1. NbTaO4 in C2/m, monoclinic: r²SCAN mean atomic volume 13.6 Å^3/atom